| Formula | Symmetry | Case | Functional | Remark | Result |
|---|---|---|---|---|---|
| Li$_{2}$PdBr$_{6}$ | P$\bar{3}$1m, trigonal | two-dimensional crystal, 1 layer | HSE06+D3 | - | computed E$_{gap}$ 2.32 eV |
| La$_{2}$CoPdC | P4/mmm, tetragonal | - | hybrid DFT (HSE06) | - | single-crystal elastic constant C33 309.0 GPa; single-crystal elastic constant C44 13.38 GPa; ν (Hill average) 0.335 |
| TiFeIrGa | F$\bar{4}$3m, cubic | - | DFT (r2SCAN) | - | formation enthalpy -0.60 eV atom⁻¹ |
| SnSi$_{5}$N$_{8}$ | Pm, monoclinic | - | hybrid DFT (HSE06) | - | computed E$_{gap}$ 4.65 eV |
| MnPd$_{2}$Ga | - | (100) slab, about 8 Å thick ({110} on the underlying tetragonal axes), with In for the outermost Ga | hybrid DFT (HSE06) | - | computed E$_{gap}$ 0.00 eV |
| V$_{3}$W$_{3}$Mo$_{2}$(100) | Immm, orthorhombic | 7.7 Å film | mBEEF | doubtful: it includes the strain energy of another functional's geometry | surface energy 3.57 J m⁻² |
| spinel MgSc2Se4 | Fd-3m | neutral Se interstitial, 28-atom cell | DFT (r2SCAN) | - | largest host-atom relaxation distance 1.244 Å |
| RuNi$_{3}$Al$_{4}$(110) | P4/mmm, tetragonal | 10.4 Å film | hybrid DFT (HSE06) | - | electron work function 4.86 eV |